Computed values

* Cu-Hg compound Cu7Hg6 (space group I-43m, #217): r2SCAN mass density 12.91 g/cm³, cohesive energy of the solid 2.15 eV/atom, total density of states (TDOS) at EF 0.361 per eV per atom; vs lab value: density = 13.11 g/cm³ (kolymite, from X-ray cell)
* Cr-Co-Ga compound CrCoGa2 (space group P21/c, #14): r2SCAN mass density 7.49 g/cm³, energy above the lowest-energy combination of other phases 89 meV atom⁻¹, cohesive energy of the solid 3.54 eV/atom, total density of states (TDOS) at EF 0.51 per eV per atom
* BiInTe (bismuth indium telluride) (space group Pnma, #62): rev-vdW-DF2 mass density 7.19 g/cm³, energy above the lowest-energy combination of other phases 23 meV atom⁻¹
* K2OsO2F4 (space group I4/mmm, #139): r2SCAN+rVV10 mass density 4.54 g/cm³, energy above the lowest-energy combination of other phases 42 meV atom⁻¹, cohesive energy of the solid 4.41 eV/atom
* orthorhombic PbZrO3: r2SCAN mass density 8.00 g/cm³, energy above the lowest-energy combination of other phases 34 meV atom⁻¹, cohesive energy of the solid 6.12 eV/atom; vs lab value: density = 8.3 g/cm³
* Li-Pd-Al compound LiPd2Al4 (space group Fd-3m, #227): r2SCAN mass density 5.05 g/cm³, energy above the lowest-energy combination of other phases 1 meV atom⁻¹, total density of states (TDOS) at EF 0.28 per eV per atom
* Cs2NaFeF6 (space group Fm-3m): r2SCAN mass density 4.60 g/cm³, energy above the lowest-energy combination of other phases -30 meV atom⁻¹, cohesive energy of the solid 4.18 eV/atom
* SrYTi2O6 (strontium yttrium titanium oxide) (space group Pc, #7): r2SCAN+U mass density 5.17 g/cm³, energy above the lowest-energy combination of other phases 25 meV atom⁻¹